Compound	Space group	Theory	Minimum direct G0W0 band gap (r2SCAN starting point) [eV]	G₀W₀/r²SCAN gap difference E_g(direct) − E_g(fundamental) [eV]
O3PdSr2	Immm	G0W0@r2SCAN	2.57	0.40